Computed values

Crystal	Space group	Theory	Result
TlSbF8	Cmmm	r2SCAN	conduction-band density of states effective mass 0.77 m_e; smallest principal value of the conduction-band effective mass tensor 0.77 m_e; electron effective mass in the heaviest direction 0.79 m_e; splitting between the lowest and next conduction bands at the conduction band minimum 3.31 eV; m*_DOS,h 8.11 m_e; hole effective mass in the lightest direction 2.26 m_e
BeInF5	Pnma	r2SCAN+rVV10	conduction-band density of states effective mass 0.64 m_e; smallest principal value of the conduction-band effective mass tensor 0.59 m_e; electron effective mass in the heaviest direction 0.74 m_e; splitting between the lowest and next conduction bands at the conduction band minimum 1.40 eV; m*_DOS,h 11.26 m_e; hole effective mass in the lightest direction 7.13 m_e
tin(IV) dichloride difluoride (SnCl2F2)	I4/mmm	r2SCAN+rVV10	conduction-band density of states effective mass 0.67 m_e; smallest principal value of the conduction-band effective mass tensor 0.69 m_e; electron effective mass in the heaviest direction 0.71 m_e; splitting between the lowest and next conduction bands at the conduction band minimum 5.00 eV; m*_DOS,h 18.90 m_e; hole effective mass in the lightest direction 5.61 m_e
NaCaBiCl6	P312	r2SCAN+rVV10	conduction-band density of states effective mass 1.81 m_e; smallest principal value of the conduction-band effective mass tensor 0.97 m_e; electron effective mass in the heaviest direction 1.40 m_e; splitting between the lowest and next conduction bands at the conduction band minimum 0.18 eV; m*_DOS,h 1.08 m_e; hole effective mass in the lightest direction 1.01 m_e
cadmium(II) chloride (CdCl2)	Pnnm	r2SCAN+D4	conduction-band density of states effective mass 0.36 m_e; minimum energy separation to the next conduction band for states near the CBM 2.83 eV; smallest principal value of the conduction-band effective mass tensor 0.33 m_e; electron effective mass in the heaviest direction 0.43 m_e; splitting between the lowest and next conduction bands at the conduction band minimum 3.01 eV; m*_DOS,h 5.18 m_e
lithium hexafluoroplumbate(IV) (Li2PbF6)	R-3	r2SCAN+rVV10	conduction-band density of states effective mass 1.00 m_e; smallest principal value of the conduction-band effective mass tensor 1.02 m_e; electron effective mass in the heaviest direction 1.06 m_e; splitting between the lowest and next conduction bands at the conduction band minimum 5.00 eV; m*_DOS,h 12.56 m_e; hole effective mass in the lightest direction 2.37 m_e
Tl2PdCl3F	Amm2	r2SCAN+rVV10	conduction-band density of states effective mass 1.33 m_e; smallest principal value of the conduction-band effective mass tensor 0.52 m_e; electron effective mass in the heaviest direction 4.65 m_e; splitting between the lowest and next conduction bands at the conduction band minimum 2.51 eV; m*_DOS,h 0.61 m_e; hole effective mass in the lightest direction 0.61 m_e
Pb2Zn(BO3)2	R-3	r2SCAN	conduction-band density of states effective mass 4.15 m_e; smallest principal value of the conduction-band effective mass tensor 0.73 m_e; electron effective mass in the heaviest direction 38.12 m_e; splitting between the lowest and next conduction bands at the conduction band minimum 1.39 eV; m*_DOS,h 7.82 m_e; hole effective mass in the lightest direction 1.36 m_e
LuBiCl6	R-3	r2SCAN+rVV10	conduction-band density of states effective mass 2.15 m_e; smallest principal value of the conduction-band effective mass tensor 0.72 m_e; electron effective mass in the heaviest direction 1.19 m_e; splitting between the lowest and next conduction bands at the conduction band minimum 0.24 eV; m*_DOS,h 7.08 m_e; hole effective mass in the lightest direction 2.58 m_e
aluminium antimonate (AlSbO4)	R32	r2SCAN+rVV10	conduction-band density of states effective mass 0.70 m_e; smallest principal value of the conduction-band effective mass tensor 0.67 m_e; electron effective mass in the heaviest direction 0.85 m_e; splitting between the lowest and next conduction bands at the conduction band minimum 1.36 eV; m*_DOS,h 38.43 m_e; hole effective mass in the lightest direction 31.51 m_e
cristobalite-type BAsO4	I-4	r2SCAN+rVV10	conduction-band density of states effective mass 0.63 m_e; smallest principal value of the conduction-band effective mass tensor 0.60 m_e; electron effective mass in the heaviest direction 0.68 m_e; splitting between the lowest and next conduction bands at the conduction band minimum 2.98 eV; m*_DOS,h 8.68 m_e; hole effective mass in the lightest direction 2.52 m_e
calcite-type gallium orthoborate	-	r2SCAN+rVV10	conduction-band density of states effective mass 0.67 m_e; smallest principal value of the conduction-band effective mass tensor 0.45 m_e; electron effective mass in the heaviest direction 1.60 m_e; splitting between the lowest and next conduction bands at the conduction band minimum 2.14 eV; m*_DOS,h 9.46 m_e; hole effective mass in the lightest direction 2.12 m_e
HgTh(AsO4)2	I-4m2	r2SCAN+rVV10	conduction-band density of states effective mass 0.39 m_e; smallest principal value of the conduction-band effective mass tensor 0.37 m_e; electron effective mass in the heaviest direction 0.44 m_e; splitting between the lowest and next conduction bands at the conduction band minimum 2.86 eV; m*_DOS,h 2.92 m_e; hole effective mass in the lightest direction 0.86 m_e
PbThSi2O8	I-4m2	r2SCAN+rVV10	conduction-band density of states effective mass 0.38 m_e; smallest principal value of the conduction-band effective mass tensor 0.36 m_e; electron effective mass in the heaviest direction 0.49 m_e; splitting between the lowest and next conduction bands at the conduction band minimum 5.00 eV; m*_DOS,h 6.08 m_e; hole effective mass in the lightest direction 1.49 m_e
Mg2GaSbO6	R3	r2SCAN+rVV10	conduction-band density of states effective mass 0.36 m_e; smallest principal value of the conduction-band effective mass tensor 0.34 m_e; electron effective mass in the heaviest direction 0.38 m_e; splitting between the lowest and next conduction bands at the conduction band minimum 4.47 eV; m*_DOS,h 9.36 m_e; hole effective mass in the lightest direction 2.96 m_e